DFT results

crystal; case; method; remark; result
a-Al2O3/a-In3GaZn2O8 stack; "O vacancy with added 2 H (charge +2; 6.0 Å into the amorphous In3GaZn2O8 from the interface; nearest its centre are In at 1.7 Å, O at 1.7 Å and In at 1.9 Å) in a stack"; PBEsol on HSE06 geometries; "atoms' shifts narrowly missed their lab check; one small model of the interface; includes a wider rearrangement of the stack; the passivant doesn't stay bonded at the defect"; "defect-induced In 3d core-level binding energy shift (initial-state approximation, mean of 2 atoms at 4.3 Å from the defect centre) 0.46 eV; initial-state In 3d binding energy shift due to the defect, for a single atom 4.6 Å from the defect centre 0.78 eV; initial-state Zn 2p binding energy shift due to the defect, for a single atom 4.6 Å from the defect centre 1.16 eV; initial-state O 1s binding energy shift due to the defect, for a single atom 4.9 Å from the defect centre 0.21 eV; initial-state Zn 2p binding energy shift due to the defect, for a single atom 5.3 Å from the defect centre 0.50 eV; initial-state O 1s binding energy shift due to the defect, for a single atom 5.4 Å from the defect centre 0.53 eV"
a-GaZnO (Ga:Zn = 1:5); "O atom (bonded to 3 Zn; to 4 Zn without the defect; 2.55 Å from the defect) at an O vacancy (charge +2; the missing O was bonded to 4 Zn; nearest metals Zn at 1.9 Å, Zn at 2.4 Å, Zn at 2.7 Å, Zn at 2.8 Å and Ga at 3.1 Å)"; LAK on r²SCAN geometries; "such values missed their lab check; a learned potential made the glass; includes a lasting rearrangement of the glass"; ¹⁷O quadrupolar coupling constant C_Q 3.50 MHz